DFT results

La<sub>2</sub>IrZn<sub>2</sub> (C2/m) / DFT-r2SCAN / colour parameter L* 76 / redness (a*) 3 / b* value -1 / C* value in CIELAB color space 3
La(SO<sub>4</sub>)(OH) (P2<sub>1</sub>/c) / r²SCAN with spin–orbit coupling / hole-band spin splitting 0.00 meV / VB spin-splitting coefficient α 0.00 eV Å / spin-splitting energy ΔE (CB) 0.00 meV / spin-splitting parameter α of the conduction band 0.00 eV Å
C10H14Cl2MnN2O2 (P-1) / r²SCAN+rVV10 / average partial charge on nitrogen by Bader partitioning -1.37 e / average partial charge on hydrogen by Bader partitioning 0.23 e / average partial charge on manganese by Bader partitioning 1.52 e / average partial charge on carbon by Bader partitioning 0.20 e / average partial charge on oxygen by Bader partitioning -1.26 e / average partial charge on chlorine by Bader partitioning -0.76 e
Ba<sub>4</sub>Pt<sub>3</sub>O<sub>9</sub> (P1) / DFT-HSE06 / calculated minimum direct band gap 3.42 eV / calculated electronic band gap E<sub>g</sub> with SOC included 3.21 eV / calculated direct band gap with SOC 3.31 eV